First-principles data

DFT-r2SCAN run on Ti2Cd7B2 (space group P-6m2) finished: bulk modulus B = 62 GPa
r2SCAN+U run on MnCrIr2O5F3 (space group P2_1/c) finished: bulk modulus B = 175 GPa
r2SCAN+rVV10 run on Si16Sb8As30Te9 (space group P-3) finished: bulk modulus B = 31 GPa
DFT-r2SCAN run on LiPt4Zn3 (space group P4/mmm) finished: bulk modulus B = 158 GPa
DFT-r2SCAN run on CaAu2Zn (space group Cmcm) finished: bulk modulus B = 81 GPa
r2SCAN+rVV10 run on Pb2(SeO4)F2 (space group C2/c) finished: bulk modulus B = 72 GPa
r2SCAN+rVV10 run on Ca3MnO4 (space group Cmc21) finished: bulk modulus B = 115 GPa
DFT-r2SCAN run on HfCuSn (space group P6_3mc) finished: bulk modulus B = 115 GPa
DFT-r2SCAN run on SrNi2AsP (space group P4/nmm) finished: bulk modulus B = 75 GPa
DFT-r2SCAN run on BaZn(BO3)F (space group P-6) finished: bulk modulus B = 92 GPa
DFT-r2SCAN run on Sc3CuAu2Al3 (space group P-62m) finished: bulk modulus B = 113 GPa
DFT-r2SCAN run on Li2CuP (space group P63/mmc) finished: bulk modulus B = 65 GPa
DFT-r2SCAN run on NiSiP2 (space group P-4m2) finished: bulk modulus B = 118 GPa
DFT-r2SCAN run on LuCo2PH (space group Cmcm) finished: bulk modulus B = 184 GPa
DFT-r2SCAN run on indium vanadate-III finished: bulk modulus B = 87 GPa [expt.: bulk modulus 69 GPa (CrVO4-type)]
DFT-r2SCAN run on Gd2CTe (space group P6_3/mmc) finished: bulk modulus B = 87 GPa